RuPb2F8 (C2/m, no. 12) by r2SCAN -> average spin moment m_s per Ru site including the moments it induces 2 μ_B
RuCr2Sr6O12 (P-1, no. 2) by r2SCAN -> average spin moment m_s per Cr site including the moments it induces 2.35 μ_B, average spin moment m_s per Ru site including the moments it induces 2.69 μ_B
NiCrCaP2 (I-4m2, no. 119) by r2SCAN -> average spin moment m_s per Cr site including the moments it induces 1.96 μ_B
La2Mn2Si2C (C2/m) by r2SCAN (remark: With all its spins parallel, the crystal lies 143 meV per spin above this order in r2SCAN, which is far more than in the model. So its spins don't follow the model, and none of these values can be relied on) -> average spin moment m_s per Mn site including the moments it induces 2.58 μ_B